Relaxed structures from a DFT study of the reaction CH3CH2OH* → CH3CH2O* + H* on Ir(111) precovered with 2.9 CH2CHCH2 per nm²

They can include metastable forms and reference structures, such as a clean host or a free molecule. Learned potentials proposed many of the starting structures, and made any amorphous part.

A slab (C9H15Ir96), relaxed in rev-vdW-DF2 with the first 64 atoms held:
120
Lattice="10.9144 0 0 -5.4572 9.4522 0 0 0 27.5" pbc="T T F"
Ir 1.364 0.788 6
Ir 4.093 0.788 6
Ir 6.822 0.788 6
Ir 9.55 0.788 6
Ir 0 3.151 6
Ir 2.729 3.151 6
Ir 5.457 3.151 6
Ir 8.186 3.151 6
Ir -1.364 5.514 6
Ir 1.364 5.514 6
Ir 4.093 5.514 6
Ir 6.822 5.514 6
Ir -2.729 7.877 6
Ir 0 7.877 6
Ir 2.729 7.877 6
Ir 5.457 7.877 6
Ir 0 0 8.228
Ir 2.729 0 8.228
Ir 5.457 0 8.228
Ir 8.186 0 8.228
Ir -1.364 2.363 8.228
Ir 1.364 2.363 8.228
Ir 4.093 2.363 8.228
Ir 6.822 2.363 8.228
Ir -2.729 4.726 8.228
Ir 0 4.726 8.228
Ir 2.729 4.726 8.228
Ir 5.457 4.726 8.228
Ir -4.093 7.089 8.228
Ir -1.364 7.089 8.228
Ir 1.364 7.089 8.228
Ir 4.093 7.089 8.228
Ir 0 1.575 10.456
Ir 2.729 1.575 10.456
Ir 5.457 1.575 10.456
Ir 8.186 1.575 10.456
Ir -1.364 3.938 10.456
Ir 1.364 3.938 10.456
Ir 4.093 3.938 10.456
Ir 6.822 3.938 10.456
Ir -2.729 6.301 10.456
Ir 0 6.301 10.456
Ir 2.729 6.301 10.456
Ir 5.457 6.301 10.456
Ir -4.093 8.665 10.456
Ir -1.364 8.665 10.456
Ir 1.364 8.665 10.456
Ir 4.093 8.665 10.456
Ir 1.364 0.788 12.684
Ir 4.093 0.788 12.684
Ir 6.822 0.788 12.684
Ir 9.55 0.788 12.684
Ir 0 3.151 12.684
Ir 2.729 3.151 12.684
Ir 5.457 3.151 12.684
Ir 8.186 3.151 12.684
Ir -1.364 5.514 12.684
Ir 1.364 5.514 12.684
Ir 4.093 5.514 12.684
Ir 6.822 5.514 12.684
Ir -2.729 7.877 12.684
Ir 0 7.877 12.684
Ir 2.729 7.877 12.684
Ir 5.457 7.877 12.684
Ir 0.014 0.001 14.909
Ir 5.458 0.018 14.888
Ir 8.195 0.017 14.898
Ir 1.37 2.34 14.932
Ir 9.556 2.348 14.935
Ir 4.097 2.363 14.931
Ir 6.833 2.354 14.943
Ir -2.727 4.724 14.892
Ir 0.015 4.713 14.884
Ir 2.747 4.71 14.895
Ir 5.463 4.721 14.919
Ir -4.085 7.085 14.925
Ir -1.368 7.089 14.894
Ir 1.378 7.095 14.898
Ir 4.116 7.096 14.904
Ir -2.73 9.447 14.912
Ir 6.867 3.974 17.049
Ir 4.072 8.647 17.039
Ir -1.315 8.651 17.031
Ir 2.728 1.537 17.149
Ir -1.334 3.98 17.055
Ir 1.384 3.955 17.057
Ir 0.043 6.296 17.07
Ir 2.725 6.3 17.063
Ir 1.362 8.658 17.065
Ir 0.027 1.594 17.16
Ir 5.436 1.568 17.188
Ir 8.17 1.592 17.245
Ir 4.118 3.966 17.159
Ir -2.66 6.296 17.163
Ir 5.431 6.314 17.155
Ir -4.074 8.627 17.172
C 3.26 1.448 19.205
C 4.63 2.03 19.177
C 4.62 3.517 19.186
C -2.814 6.9 19.198
C 5.627 6.881 19.198
C -4.057 7.728 19.166
C 9.345 1.038 19.29
C -0.237 1.623 19.273
C 8.125 1.766 19.395
H 3.824 9.402 19.432
H 5.59 3.95 19.473
H -1.917 7.451 19.518
H 3.231 0.417 19.581
H -0.192 2.659 19.636
H 4.73 7.404 19.556
H 0.532 0.993 19.731
H 2.527 2.076 19.737
H 8.186 2.814 19.707
H 7.266 1.221 19.789
H 5.365 1.539 19.836
H 3.811 3.973 19.784
H 5.752 5.944 19.765
H -2.906 5.97 19.785
H -4.059 8.616 19.825
